Calculated properties

## NaMnPt2O6 (Cmmm)
DFT (r2SCAN) results
remark: the magnetic order is undecided
net magnetization: 0.40 Bohr magnetons per atom

## Mo3Nb3Si2 (R32, no. 155)
DFT (r2SCAN) results
net magnetization: 0.00 Bohr magnetons per atom

## O-form P2O5
r²SCAN+rVV10 results
net magnetization: 0.00 Bohr magnetons per atom

## Na3BN2 (C2/m, no. 12)
DFT (r2SCAN) results
net magnetization: 0.00 Bohr magnetons per atom